Calculated properties

Q: What does r2SCAN+rVV10 give for LaRhBr (R-3m)?
A: The daylight transmission at 10 nm thickness is 30 %.

Q: What does r2SCAN meta-GGA give for GaZn2Au2Ca (P-3m1, #164)?
A: The daylight transmission at 10 nm thickness is 19 %.